RPBE gives PtGa (space group C2) (remark: doubtful: the k-mesh, or the interpolation on it, may be too coarse) a density of states within about 0.4 eV of the Fermi level of 0.322 states/eV per atom.

r²SCAN predicts that YC$_6$ (space group P6$_3$/mmc) has a density of states within about 0.4 eV of the Fermi level of 0.206 states/eV per atom.

PBEsol gives a neutral Hf vacancy in HfZr2CN2 (space group P3m1) (24-atom cell) a density of states within about 0.4 eV of the Fermi level of 0.186 states/eV per atom.

PBE gives a free-standing 2D crystal of TaSe$_2$ a density of states within about 0.4 eV of the Fermi level of 0.507 states/eV per atom.

PBEsol gives the Nb$_{Ti}$ defect (3-fold site) in alpha-Ti$_3$AlC$_2$ (16.7% Nb) a density of states within about 0.4 eV of the Fermi level of 0.340 states/eV per atom.

PBEsol gives BaCuO$_3$ (space group P6$_3$/mmc) a density of states within about 0.4 eV of the Fermi level of 0.595 states/eV per atom, a spin polarisation near the Fermi level of 55.44 % and a largest spin moment on one atom of 0.371 μB.

PBE gives Zr$_2$TiPtSi$_4$ (space group Pm) (remark: doubtful: the average over energy may be far from the value at the Fermi level itself, and can even change the other way) a density of states within about 0.4 eV of the Fermi level of 0.546 states/eV per atom.

PBE+D3(BJ) predicts that a neutral Sn vacancy in SnGe3 (space group R3m) (28-atom cell) has a density of states within about 0.4 eV of the Fermi level of 0.257 states/eV per atom.

PBEsol gives Co substituting for Ni in PdNiGe (space group P4/nmm) (12.5% Co) a density of states within about 0.4 eV of the Fermi level of 0.205 states/eV per atom.

AM05 gives the O$_{C}$ defect in HfNbCN (space group R3m) (1 in 7) a density of states within about 0.4 eV of the Fermi level of 0.347 states/eV per atom.

rev-vdW-DF2 predicts that NbWS$_3$Se (space group P3m1) (remark: doubtful) has a density of states within about 0.4 eV of the Fermi level of 0.387 states/eV per atom.

LDA predicts that ordered Sn$_{0.1}$Si$_{0.4}$Ge$_{0.5}$ (space group R3m) has a density of states within about 0.4 eV of the Fermi level of 0.061 states/eV per atom.

PBEsol gives the P$_{Te}$ defect (site 5 of 5) in In$_3$GaGeTe$_5$ (space group C2) (1 in 15) a density of states within about 0.4 eV of the Fermi level of 0.382 states/eV per atom.

SCAN gives ordered Hf$_{0.2}$Zr$_{0.4}$Ti$_{0.4}$N (space group Cm) a density of states within about 0.4 eV of the Fermi level of 0.363 states/eV per atom.

r2SCAN+rVV10 gives a vanadium substitutional on molybdenum (site 1 of 3) in Mo3ReS8 (space group Pmm2) (1 out of 6) a density of states within about 0.4 eV of the Fermi level of 0.241 states/eV per atom.

optB86b-vdW gives the Ti$_{Sc}$ defect in ScOs$_2$ (space group P6$_3$/mmc) (1 in 12) a density of states within about 0.4 eV of the Fermi level of 0.926 states/eV per atom.

WC predicts that Cu$_6$GaSn (space group P$\bar{6}$m2) has a density of states within about 0.4 eV of the Fermi level of 0.273 states/eV per atom.

r²SCAN gives B substituting for C in Si5C (space group P3m1) (1 in 4) a density of states within about 0.4 eV of the Fermi level of 0.103 states/eV per atom.

PBEsol predicts that the Cd$_{Mg}$ defect in MgNiH$_2$ (space group P4/mmm) (under +1% of biaxial strain in the (001) plane (on the ordered crystal's own axes), 1 in 8) has a density of states within about 0.4 eV of the Fermi level of 0.177 states/eV per atom.

PBE predicts that IrRuNi$_2$Cu$_4$Al$_8$ (space group Immm) has a density of states within about 0.4 eV of the Fermi level of 0.367 states/eV per atom and an energy of mixing from RuNiCu2Al4 and IrNiCu2Al4 in the Cmmm structure of 0.182 meV/atom.

PBE gives the neutral V$_{Mg}$ defect (site 1 of 2) in Mg$_2$Hg (space group Pnma) (24-atom cell) a density of states within about 0.4 eV of the Fermi level of 0.321 states/eV per atom.

PBE gives cubic Laves phase ScIr$_2$ a density of states within about 0.4 eV of the Fermi level of 0.737 states/eV per atom.

LDA gives VTaNbC3 (space group P3m1) a density of states within about 0.4 eV of the Fermi level of 0.448 states/eV per atom.

PBEsol predicts that Cr$_4$Fe$_3$RuN$_2$ (space group I4/mmm) (remark: doubtful) has a density of states within about 0.4 eV of the Fermi level of 1.124 states/eV per atom, a spin polarisation near the Fermi level of -5.60 % and a largest spin moment on one atom of 2.486 μB.